At the HSEsol level, S$_2$Te in #166 ([11$\bar{2}$0] axis strained uniaxially by +1.2%) shows a theoretical minimum direct energy gap of 1.008 eV.
At the RS-DDH level, GeF4 in I-43m shows a theoretical minimum direct energy gap of 12.37 eV.
According to TASK, Ga2Al2BAs5 in R3m has a theoretical minimum direct energy gap of 0.671 eV.
At the hybrid DFT (HSE06) level, NaNb$_3$O$_{10}$Sr$_2$ in #123 shows a theoretical minimum direct energy gap of 3.359 eV.
At the DFT-PBEsol level, Pb$_5$S$_4$Se$_2$Sn in #164 (under biaxial strain of +2.4% in the (11$\bar{2}$0) plane) (remark: doubtful: the gap is so narrow that the bands may be crossed or inverted) shows a theoretical minimum direct energy gap of 0.275 eV.
According to DFT (LDA), CdIn$_2$O$_6$Si in #146 (under biaxial strain of +1.5% in the (0001) plane) has a theoretical minimum direct energy gap of 1.456 eV.
According to DFT (LDA), CuInS$_2$ in #156 (remark: doubtful: the gap is so narrow that the bands may be crossed or inverted) has a theoretical minimum direct energy gap of 0.502 eV. Experiment gives CuInS2 (tetragonal, I-42d) a band gap of 1.5 eV (direct).
At the DD-r²SCANH+SOC level, AlF$_6$HgRb in #149 shows a theoretical minimum direct energy gap of 8.826 eV.